DFT results

LC-ωPBE-D3(BJ)/SMD//B3LYP-D4 predicts that the aqueous reaction of water with the SnO model cluster Sn(OH)-OSnOH that breaks the Sn–O bond (3 extra explicit H2O, pure water, hydrolysis reaction) (remark: this method missed its lab check; includes the metal's uptake of water; the metal may hold too few waters; forms with a further bridge, which can be much lower, were left out) has a ΔG$_{RC}$ relative to isolated reactants (T = 25 °C) of -78.3 kJ/mol and a Gibbs free energy of the product complex relative to the separated reactants at 25 °C of -65.1 kJ/mol.
ωB97M-V/C-PCM//B3LYP-D4 gives the aqueous cleavage of the Si-Ge bond of SiH-Ge at a corner of a ten-atom cage cut from silicon and capped with H, as on a (111) face, with Si elsewhere (a cluster model of SiGe) by water (microsolvated by 3 additional waters, in pure water, associative channel) (remark: this method missed its lab check) a ΔG$_{RC}$ relative to isolated reactants (T = 25 °C) of 28.8 kJ/mol, a Gibbs free energy of the first transition state (Si-O bond formation and 2 H transfers) relative to the separated reactants at 25 °C of 115.7 kJ/mol, a ΔG of the first intermediate (adduct) vs. separated reactants at 25 °C of 102.7 kJ/mol, a Gibbs free energy change at 25 °C from the separated reactants to the second intermediate, with the bond broken and a new group bonded to the central atom of 119.6 kJ/mol, a Gibbs free energy of TS3 (2 H transfers) relative to the separated reactants at 25 °C of 118.0 kJ/mol and a Gibbs free energy of the product complex relative to the separated reactants at 25 °C of 2.0 kJ/mol.
r2SCAN-D4/SMD//B3LYP-D4 gives the aqueous cleavage of the B-O bond of B(OH)F-OSi(OH)3 (a cluster model of borosilicate glass) by HF (3 further explicit waters, etchant at 1 mol/L, associative path) (remark: this method missed its lab check) a ΔG$_{RC}$ relative to isolated reactants (T = 25 °C) of 7.6 kJ/mol and a Gibbs free energy of the product complex relative to the separated reactants at 25 °C of -12.8 kJ/mol.
LC-ωPBE-D3(BJ)/SMD//B3LYP-D4 gives the Si–N bond-breaking reaction between H$_{2}$PO$_{4}$⁻ and a cluster mimicking silicon nitride (Si(NH$_{2}$)$_{2}$(OH)-NH$_{2}$) under aqueous conditions (explicit solvation by 3 further H2O, 1 mol dm⁻³ etchant, by an associative mechanism) (remark: this method missed its lab check) a ΔG$_{RC}$ relative to isolated reactants (T = 25 °C) of 3.5 kJ/mol, a Gibbs free energy change at 25 °C from the separated reactants to transition state 1 (Si-O bond-forming step) of 22.1 kJ/mol, a ΔG$_{IM}$ relative to the sum of the isolated reactants (adduct intermediate, T = 25 °C) of -31.8 kJ/mol, a Gibbs energy at 25 °C of the second transition state, where the silicon–nitrogen bond breaks, referenced to infinitely separated reactants of -13.8 kJ/mol and a Gibbs free energy of the product complex relative to the separated reactants at 25 °C of -77.7 kJ/mol.